First-principles data

Formula	Space group	Functional	Result
Hg1 Mg2 Se3	Cc, monoclinic	r2SCAN+rVV10 and r2SCAN	second-order elastic constant C44 13.1 GPa; second-order elastic constant C55 13.4 GPa; second-order elastic constant C66 18.1 GPa; second-order elastic constant C15 6.5 GPa; second-order elastic constant C25 -6.9 GPa; second-order elastic constant C35 -0.3 GPa
B2 Bi1 Ca1 Ga1 O7	Cmm2, orthorhombic	DFT (r2SCAN)	second-order elastic constant C44 72.4 GPa; second-order elastic constant C55 68.7 GPa; second-order elastic constant C66 67.0 GPa
Fe1 O6 Rh1 Sr1	P312, trigonal	r2SCAN+U and HSE06	second-order elastic constant C11 213 GPa; second-order elastic constant C12 106 GPa; second-order elastic constant C13 61.2 GPa; second-order elastic constant C33 113 GPa; second-order elastic constant C44 40.0 GPa; second-order elastic constant C15 -17.5 GPa
KCoPO4·H2O	Pc, monoclinic	r2SCAN+U and HSE06	second-order elastic constant C44 14.5 GPa; second-order elastic constant C55 23.5 GPa; second-order elastic constant C66 29.2 GPa; second-order elastic constant C15 -10.1 GPa; second-order elastic constant C25 -0.6 GPa; second-order elastic constant C35 -0.7 GPa